Simulation summary

compound  symmetry  case  method  electron work function [eV]
Y2RuIn3  P63/mmc  (10-10) surface, 5.0 Å film  DFT-r2SCAN  3.4